Task: estimate the PET-OMat-S (machine-learned potential) result for CrB-type niobium monoboride (+2.25% shear strain between [010] and [001]).
Answer: energy difference ΔE with respect to the unstrained lattice 3.070 meV atom⁻¹ and shearing stress (τ) 3.798 GPa

Task: estimate the Stillinger-Weber (force field) result for cadmium telluride (CdTe) (+3% biaxial strain in the (001) plane).
Answer: energy difference ΔE with respect to the unstrained lattice 8.560 meV atom⁻¹ and average in-plane stress (tensile positive) 1.290 GPa

Task: estimate the Stillinger-Weber (force field) result for zinc-blende CdS (F-43m) (-3.6% biaxial strain in the (001) plane).
Answer: energy difference ΔE with respect to the unstrained lattice 25.83 meV atom⁻¹ and average in-plane stress (tensile positive) -4.850 GPa

Q: What does PET-OMAD-S (machine-learned potential) give for magnesium oxide (MgO) (+1.6% uniaxial strain along [001], other dimensions held)?
A: The energy difference ΔE with respect to the unstrained lattice is 2.089 meV atom⁻¹ and the uniaxial stress (+ tensile, − compressive) is 4.284 GPa.

Q: What does EDIP (force field) give for wurtzite silicon carbide (-2.25% biaxial strain in the (10-10) plane)?
A: The energy difference ΔE with respect to the unstrained lattice is 16.50 meV atom⁻¹ and the average in-plane stress (tensile positive) is -11.63 GPa.

Task: estimate the PET-OMat-S+D3(BJ) (machine-learned potential) result for Ge3Si (#156) (-4.5% biaxial strain in the (0001) plane, other dimensions held).
Answer: energy difference ΔE with respect to the unstrained lattice 56.04 meV atom⁻¹ and average in-plane stress (tensile positive) -9.892 GPa

Q: What does GGA-PBE give for GaAlN2 (R-3m) (+1.6% uniaxial strain along [0001])?
A: The energy difference ΔE with respect to the unstrained lattice is 3.798 meV atom⁻¹ and the uniaxial stress (+ tensile, − compressive) is 8.569 GPa.

Q: What does SevenNet-0 (machine-learned potential) give for tetragonal lead titanate (#99) (+0.8% biaxial strain in the (001) plane) (remark: doubtful: it relaxed to a cell whose proportions differ from the given one's by over 8%)?
A: The energy difference ΔE with respect to the unstrained lattice is 0.801 meV atom⁻¹ and the average in-plane stress (tensile positive) is 1.096 GPa.

Q: What does r²SCAN+rVV10 give for B3 zinc oxide (+2.25% biaxial strain in the (001) plane)?
A: The energy difference ΔE with respect to the unstrained lattice is 3.367 meV atom⁻¹ and the average in-plane stress (tensile positive) is 1.828 GPa.

Task: estimate the PET-OMAD-S+D3(BJ) (machine-learned potential) result for CaMg2Sb2 (#164) (+1% biaxial strain in the (0001) plane, other dimensions held).
Answer: energy difference ΔE with respect to the unstrained lattice 1.937 meV atom⁻¹ and average in-plane stress (tensile positive) 1.139 GPa

Q: What does WC give for RbO3Br (#160) (+0.5% biaxial strain in the (0001) plane)?
A: The energy difference ΔE with respect to the unstrained lattice is 0.100 meV atom⁻¹ and the average in-plane stress (tensile positive) is 0.209 GPa.

Task: estimate the PET-OMAD-S (machine-learned potential) result for zincblende aluminum phosphide (#216) (+1.6% biaxial strain in the (110) plane, other dimensions held).
Answer: energy difference ΔE with respect to the unstrained lattice 6.340 meV atom⁻¹ and average in-plane stress (tensile positive) 2.996 GPa

Q: What does PET-OMat-S (machine-learned potential) give for molybdenum (Mo) (+1.6% biaxial strain in the (001) plane, other dimensions held)?
A: The energy difference ΔE with respect to the unstrained lattice is 14.11 meV atom⁻¹ and the average in-plane stress (tensile positive) is 8.611 GPa.

Task: estimate the RPBE result for zinc telluride (ZnTe) (+1% biaxial strain in the (111) plane, other dimensions held).
Answer: energy difference ΔE with respect to the unstrained lattice 1.749 meV atom⁻¹ and average in-plane stress (tensile positive) 0.890 GPa

Q: What does GGA-PBEsol give for half-Heusler lithium zinc arsenide (-3% biaxial strain in the (001) plane, other dimensions held)?
A: The energy difference ΔE with respect to the unstrained lattice is 15.31 meV atom⁻¹ and the average in-plane stress (tensile positive) is -5.033 GPa.

Task: estimate the PW91 result for YScAlN3 (P3m1) (-2% biaxial strain in the (0001) plane).
Answer: energy difference ΔE with respect to the unstrained lattice 13.65 meV atom⁻¹ and average in-plane stress (tensile positive) -9.622 GPa

Task: estimate the GGA-PBE result for rocksalt barium selenide (#225) (+1.5% biaxial strain in the (001) plane, other dimensions held).
Answer: energy difference ΔE with respect to the unstrained lattice 4.387 meV atom⁻¹ and average in-plane stress (tensile positive) 1.278 GPa

Q: What does PET-MAD-S 1.6 (machine-learned potential) give for body-centered tetragonal indium (+4.5% shear strain between [001] and [100])?
A: The energy difference ΔE with respect to the unstrained lattice is 0.573 meV atom⁻¹ and the shearing stress (τ) is 0.168 GPa.

Q: What does GGA-PBE give for ScAuGe (#186) (-0.5% biaxial strain in the (0001) plane)?
A: The energy difference ΔE with respect to the unstrained lattice is 0.767 meV atom⁻¹ and the average in-plane stress (tensile positive) is -1.232 GPa.

Q: What does PET-MAD-S 1.6 (machine-learned potential) give for wurtzite AlN (P63mc) (+1.5% uniaxial strain along [1-100])?
A: The energy difference ΔE with respect to the unstrained lattice is 2.459 meV atom⁻¹ and the uniaxial stress (+ tensile, − compressive) is 4.961 GPa.

Q: What does rev-vdW-DF2 give for graphite (C) (P63/mmc) (-4.5% uniaxial strain along [11-20])?
A: The energy difference ΔE with respect to the unstrained lattice is 61.04 meV atom⁻¹ and the uniaxial stress (+ tensile, − compressive) is -51.40 GPa.

Task: estimate the PET-OMat-S (machine-learned potential) result for potassium fluoride (KF) (#225) (-1% biaxial strain in the (001) plane).
Answer: energy difference ΔE with respect to the unstrained lattice 0.863 meV atom⁻¹ and average in-plane stress (tensile positive) -0.718 GPa

Task: estimate the PET-OMat-S (machine-learned potential) result for gallium nitride (GaN) (+0.8% biaxial strain in the (11-20) plane).
Answer: energy difference ΔE with respect to the unstrained lattice 1.740 meV atom⁻¹ and average in-plane stress (tensile positive) 2.977 GPa

Q: What does GGA-PBEsol give for AlBNAs (#160) (+2.4% biaxial strain in the (10-10) plane)?
A: The energy difference ΔE with respect to the unstrained lattice is 15.25 meV atom⁻¹ and the average in-plane stress (tensile positive) is 7.939 GPa.